Calculated properties

crystal  system  theory  remark  indium-115 quadrupolar coupling C_Q [MHz]  quadrupolar asymmetry parameter ηQ
amorphous InGaZnO4  In atom (with a share of the trapped electrons; neighbours O at 2.10, 2.14 and 2.15 Å; nearest metal In at 2.87 Å; 3.4 Å from the defect) at interstitial H (charge -1; as a hydroxyl; nearest metals Ga at 2.4 Å, Ga at 2.4 Å, Zn at 2.6 Å, Zn at 3.1 Å and Zn at 3.1 Å)  LAK on r2SCAN geometries  such values missed their lab check, which had only other elements; a learned potential made the glass; metals trap two of the electrons, and in HSE06 such forms are almost never as stable as charge +1; includes a lasting rearrangement of the glass  -233  0.33